Simulation summary

| Crystal | Symmetry | System | Theory | Remark | Result |
|---|---|---|---|---|---|
| Zr2Al3 | Fdd2 | - | rev-vdW-DF2 | - | closest Al–Al separation 2.658 Å; minimum Al-Zr distance 2.863 Å |
| orthorhombic intermetallic Hf2Al3 | Fdd2 | - | rev-vdW-DF2 | - | closest Al–Al separation 2.654 Å; minimum Al-Hf distance 2.827 Å; closest Hf–Hf separation 3.350 Å |
| Σ3 (110) twist grain boundary in L12 Al3Sc | - | - | r2SCAN | - | minimum Al-Al internuclear distance 2.63 Å; minimum Al-Sc distance 2.71 Å; minimum Sc-Sc internuclear distance 3.09 Å |
| Σ29 (520)[001] symmetric tilt grain boundary in CsCl-type IrAl | - | - | r2SCAN | - | minimum Al-Al internuclear distance 2.58 Å; minimum Al-Ir distance 2.46 Å; minimum Ir-Ir internuclear distance 2.58 Å |
| asymmetrical tilt grain boundary Σ3 (771)/(113), rotation axis [1-10], in fcc Al | - | - | r2SCAN | - | minimum Al-Al internuclear distance 2.73 Å |
| Σ3 asymmetric tilt grain boundary with (110) and (114) boundary planes about the [1-10] axis in CsCl-type RuAl | - | - | r2SCAN | - | minimum Al-Al internuclear distance 2.49 Å; minimum Al-Ru distance 2.42 Å; minimum Ru-Ru internuclear distance 2.32 Å |
| Σ9 (114)[1-10] symmetric tilt grain boundary in CsCl-type RhAl | - | - | r2SCAN | - | minimum Al-Al internuclear distance 2.70 Å; minimum Al-Rh distance 2.45 Å; minimum Rh-Rh internuclear distance 2.77 Å |
| the Σ7 (321)[-111] symmetric tilt grain boundary in CsCl-type NiAl | - | - | r2SCAN | - | minimum Al-Al internuclear distance 2.64 Å; minimum Al-Ni distance 2.34 Å; minimum Ni-Ni internuclear distance 2.56 Å |
| the (301)[010] symmetric tilt grain boundary in θ-CuAl2 | - | - | r2SCAN | may include another fault beside the boundary | minimum Al-Al internuclear distance 2.63 Å; minimum Al-Cu distance 2.41 Å; minimum Cu-Cu internuclear distance 2.37 Å |
| C14 HfAl2 | - | - | rev-vdW-DF2 | - | closest Al–Al separation 2.551 Å; minimum Al-Hf distance 3.072 Å; closest Hf–Hf separation 3.220 Å |
| (02-21) twin boundary in corundum Al2O3 | - | - | r2SCAN | - | distance of closest approach between Al atoms 2.60 Å; shortest Al-O distance 1.76 Å; distance of closest approach between O atoms 2.45 Å |
| cubic intermetallic PtAl2 | Fm-3m | fluorite-type structure, in tension along [100], other stresses relaxed | r2SCAN | past the first instability in r2SCAN | shortest interatomic distance d(Al–Al) at the highest stress for pairs that were neighbours before straining 2.58 Å; longest Al–Al bond length at peak stress (bonds as defined in the unstrained crystal) 4.57 Å; smallest platinum–aluminum separation at maximum stress between atoms that were neighbours at zero strain 2.93 Å; longest Pt-Al distance at maximum stress among pairs that are neighbours in the undeformed lattice 2.93 Å |
| tetragonal intermetallic Zr5Al3 | I4/mcm | - | rev-vdW-DF2 | - | closest Al–Al separation 2.685 Å; minimum Al-Zr distance 2.879 Å; closest Zr–Zr separation 2.685 Å |
| hexagonal intermetallic Hf5Al3 | P6_3/mcm | - | rev-vdW-DF2 | has imaginary modes | closest Al–Al separation 3.281 Å; minimum Al-Hf distance 2.796 Å; closest Hf–Hf separation 2.824 Å |